Computed values

With r²SCAN, we obtain for CaInN (P4/nmm) a density of states within about 0.2 eV of the Fermi energy of 0.117 states/eV per atom.
With SevenNet-l3i5 (machine-learned potential), we obtain for Sc3GeTe2 (Fddd) an enthalpy of formation of -1.12 eV/atom.
With r2SCAN+rVV10, we obtain for the point defect Bi_Te (site 1 of 6) in Mo3S2Te6Ti (P3m1) (1 in 24) a substitution energy of 0.96 eV.
Calculations on the (100) surface of SrRhSn (P4/nmm) (13.4 Å film) with WC (remark: doubtful: it includes the strain energy of another functional's geometry) yield a surface energy γ of 0.81 J/m^2.
With rev-vdW-DF2, we obtain for MgHfAs2 (R-3m) (remark: doubtful: it includes the strain energy of another functional's geometry) an enthalpy of formation of -0.78 eV/atom.
Calculations on the (001) surface of Cr2ScTe4 (C2/m) (6.1 Å film) with TASK yield a net magnetic moment μ of 1.01 μB/atom.
With r²SCAN, we obtain for a neutral P vacancy (site 3 of 3) in InAl3P3As (Pmm2) (64-atom cell) a M_tot per cell of 1 μ_B and a maximum spin magnetic moment on a single atom of 0.065 μ_B.
Calculations on FMnSe (P3m1) with LDA yield a density of states within about 0.4 eV of the Fermi energy of 0.440 states/eV per atom, a spin polarization near the Fermi level of 59.38 % and a maximum spin magnetic moment on a single atom of 3.967 μ_B.